Calculated properties

With HSE, we obtain for an N vacancy with added 2 H near the interface of pseudomorphic Al0.25Ga0.75N on GaN(0001) (1.0 Å into the Al0.25Ga0.75N from interface 1, the Ga face, (0001), of GaN against Al0.25Ga0.75N) (remark: one site in one model; this method missed its lab check) an isotropic hyperfine coupling constant A_iso of the 69Ga nucleus with the most spin density, charge state +2 of 1041.1 MHz.